First-principles data

compound	symmetry	system	method	remark	result
Pb$_7$SnSe$_3$Te$_5$	P1	sodium dopant on a lead site (NaPb) (site 2 of 7), 1 in 14	PET-MAD-S 1.6 (machine-learned potential)	-	ΔE$_{sub}$ -1.2 eV
Ti2TaNbTe2	P4mm	-	TM	doubtful: it includes the strain energy of another functional's geometry	ΔH$_{mix}$ relative to TiNbTe (P4/nmm) and TiTaTe (P4/nmm) -0.216 meV/atom
FeNiPt	Cmcm	-	GGA-PBEsol	-	DOS near E$_F$ (about ±0.4 eV) 0.846 states/eV per atom; degree of spin polarisation around E$_F$ -59.89 %; highest spin magnetic moment among all atomic sites 2.958 μB
LiIrBi$_2$O$_6$	R3	antimony dopant on a bismuth site (SbBi) (site 2 of 2), 1 in 6	GGA-PBEsol	-	ΔE$_{sub}$ 0.1 eV